Computed values

Formula, Space group, Functional, Result
triclinic TiKI3, P1, r²SCAN+U+rVV10, "sizes of spin moments (with spin-orbit coupling, Ti) 1.68 μB; net spin moment (with spin-orbit coupling) 0.67 μB per formula unit"
monoclinic InCmCl6, C2, r²SCAN+rVV10, "sizes of spin moments (with spin-orbit coupling, Cm) 6.51 μB; net spin moment (with spin-orbit coupling) 6.84 μB per formula unit"